HSE06 predicts that Nd3GaO6 (Cmc2_1) (remark: 4f levels left out) has a theoretical band gap of 5.29 eV.
HSE06 gives Rb2Mg(CO3)2 (R-3m) a theoretical band gap of 6.31 eV.
HSE06 gives Zr2TiNi4Sb4 (Pm) a theoretical band gap of 0.00 eV.
HSE06 gives (H3O)UVO6 (P2_1/c) a theoretical band gap of 3.92 eV.
HSE06 gives BaSrCuTe3 (Cmcm) a theoretical band gap of 0.00 eV.
r²SCAN+rVV10 gives TaOF3 (P4_2/mnm) a theoretical band gap of 4.56 eV.
HSE06 predicts that Mg14CoAlO16 (Pmmm) has a theoretical band gap of 2.16 eV.
HSE06 gives Cu2Fe3Nb(PO4)6 (P1) a theoretical band gap of 2.95 eV.
HSE06 gives CaCr2F12 (P-1) a theoretical band gap of 2.81 eV.
HSE06 gives Ca2ZrO4 (Pbam) a theoretical band gap of 5.47 eV.
HSE06 gives Na3Co5O10 (Cm) a theoretical band gap of 2.71 eV.
r2SCAN gives Ti6CN (P-31c) a theoretical band gap of 0.00 eV.
HSE06 predicts that BiMgPaO6 (P312) has a theoretical band gap of 3.28 eV.
HSE06 gives K2ScTiAs2O (Immm) a theoretical band gap of 0.00 eV.
HSE06 predicts that CeY2NpO8 (Pmmm) has a theoretical band gap of 2.20 eV.
r2SCAN predicts that BaAu6Sn8 (R-3) has a theoretical band gap of 0.00 eV.